Calculated properties

r2SCAN+rVV10 gives trigonal W3Se2Te4 [No. 156] a hole mass (harmonic mean over directions) of 0.632 m_e.
r²SCAN predicts that Fr2NaLiS2 [P-4m2] has a hole mass (harmonic mean over directions) of 1.394 m_e.
r2SCAN+D3(BJ) predicts that C13H10N4Se5 [C2] (remark: doubtful: the cells may differ in a second way, such as a distortion that only some of them made, so their differences needn't come from the stated change) has a hole mass (harmonic mean over directions) of 1.198 m_e.
r2SCAN+D3(BJ) gives monoclinic C10H8N6 [No. 4] (at 0.5 GPa) (remark: doubtful) a hole mass (harmonic mean over directions) of 7.416 m_e.
SCAN+rVV10 predicts that tetragonal Cs4KCuO2Te [No. 123] (remark: doubtful) has a hole mass (harmonic mean over directions) of 2.138 m_e.
PBEsol predicts that rhombohedral KHgN3O6 [No. 146] has a hole mass (harmonic mean over directions) of 1.427 m_e, a shear modulus (Hill average) of 6.22 GPa, a Young's modulus (Hill average) of 17.06 GPa, an elastic constant C11 of 36.38 GPa and an elastic constant C12 of 22.75 GPa.
PBEsol predicts that monoclinic Cs2SiS3 [No. 12] (+3% uniaxial strain along [100]) has a hole mass (harmonic mean over directions) of 1.912 m_e, an energy relative to the unstrained cell of 1.935 meV/atom and a uniaxial stress, positive in tension of 0.667 GPa.
mBJ predicts that monoclinic La2YIn3S6 [No. 12] (+2.25% biaxial strain in the (010) plane) has a hole mass (harmonic mean over directions) of 0.471 m_e.